DFT results

Compound  Case  Method  Result
the first intermediate in the aqueous cleavage of the Si-N bond of SiF3-NHSiH3 (a cluster model of silicon nitride) by F⁻  4 further explicit waters, etchant at 1 mol/L, associative path; at this point: adduct  ωB97M-V/SMD//B3LYP-D4  WBI of the Si–N bond to the leaving group 0.78; IAO-derived charge of the silicon center 1.99 e; IAO charge q(N) of the leaving atom -1.20 e
the third transition state in the aqueous cleavage of the Si-N bond of SiF3-NHSiF3 (a cluster model of silicon nitride) by water (helped by H3PO4)  3 further explicit waters, etchant at 1 mol/L, associative path; at this point: 2 H transfers  ωB97M-V/SMD//B3LYP-D4  WBI of the Si–N bond to the leaving group 0.56; IAO-derived charge of the silicon center 1.91 e; IAO charge q(N) of the leaving atom -1.18 e
fourth intermediate in the aqueous cleavage of the Si-N bond of Si(CH3)(NH2)2-NHSiH3 (a cluster model of SiCN) by water (helped by NH3)  3 further explicit waters, etchant at 1 mol/L, associative path; at this point: adduct  ωB97M-V/SMD//B3LYP-D4  WBI of the Si–N bond to the leaving group 0.39; IAO-derived charge of the silicon center 1.65 e; IAO charge q(N) of the leaving atom -0.95 e; bond order (Wiberg) of the new Si–O linkage 0.89
first intermediate in the aqueous cleavage of the Si-N bond of Si(SiH3)3-NHSiH3 (a cluster model of silicon-rich nitride) by F⁻  3 further explicit waters, etchant at 1 mol/L, associative path; at this point: adduct  ωB97M-V/SMD//B3LYP-D4  WBI of the Si–N bond to the leaving group 0.75; IAO-derived charge of the silicon center 0.66 e; IAO charge q(N) of the leaving atom -1.13 e; bond order (Wiberg) of the new Si–F linkage 0.28
first transition state in the aqueous cleavage of the Si-N bond of Si(OH)F2-NHSiH3 (a cluster model of silicon nitride) by F⁻ with NH4⁺  3 further explicit waters, etchant at 1 mol/L, its parts already together, associative path; at this point: Si-F forms  ωB97M-V/SMD//B3LYP-D4  WBI of the Si–N bond to the leaving group 0.80; IAO-derived charge of the silicon center 1.96 e; IAO charge q(N) of the leaving atom -1.21 e; Si-F Wiberg bond order (forming bond) 0.15
second TS in the cleavage of the Si-N bond of Si(OH)<sub>2</sub>F-NHSiH<sub>3</sub> by H<sub>3</sub>PO<sub>4</sub> with H<sub>3</sub>O⁺ in water (cluster model of Si₃N₄)  3 further explicit waters, etchant at 1 mol/L, its parts already together, associative path; at this point: Si-N breaks and 2 H transfers  ωB97M-V/SMD//B3LYP-D4  WBI of the Si–N bond to the leaving group 0.20; IAO-derived charge of the silicon center 1.97 e; IAO charge q(N) of the leaving atom -0.99 e
first transition state in the aqueous cleavage of the Si-N bond of Si(NHSiH3)2F-NHSiH3 (a cluster model of silicon nitride) by water (helped by acetic acid)  3 further explicit waters, etchant at 1 mol/L, associative path; at this point: Si-O forms  ωB97M-V/SMD//B3LYP-D4  WBI of the Si–N bond to the leaving group 0.73; IAO-derived charge of the silicon center 1.83 e; IAO charge q(N) of the leaving atom -1.16 e; Si-O Wiberg bond order (forming bond) 0.10
second transition state in the aqueous cleavage of the Si-N bond of Si(CH2SiH3)(OH)2-NHSiH3 (a cluster model of SiCN) by HF with HCl  3 further explicit waters, etchant at 1 mol/L, its parts already together, associative path; at this point: Si-N breaks  ωB97M-V/SMD//B3LYP-D4  WBI of the Si–N bond to the leaving group 0.17; IAO-derived charge of the silicon center 1.84 e; IAO charge q(N) of the leaving atom -0.99 e
the first transition state in the aqueous cleavage of the Si-N bond of Si(OSiH3)3-NHSiH3 (a cluster model of silicon oxynitride) by HF2⁻ with NH4⁺  3 further explicit waters, etchant at 1 mol/L, its parts already together, associative path; at this point: Si-F forms and H transfer  ωB97M-V/SMD//B3LYP-D4  WBI of the Si–N bond to the leaving group 0.80; IAO-derived charge of the silicon center 1.84 e; IAO charge q(N) of the leaving atom -1.17 e; Si-F Wiberg bond order (forming bond) 0.16
third intermediate in the aqueous cleavage of the Si-N bond of Si(NHSiH3)(NH2)2-NH2 (a cluster model of silicon nitride) by OH⁻ with N(CH3)4⁺  3 further explicit waters, etchant at 1 mol/L, its parts already together, associative path; at this point: adduct  ωB97M-V/SMD//B3LYP-D4  WBI of the Si–N bond to the leaving group 0.39; IAO-derived charge of the silicon center 1.71 e; IAO charge q(N) of the leaving atom -0.78 e; bond order (Wiberg) of the new Si–O linkage 0.57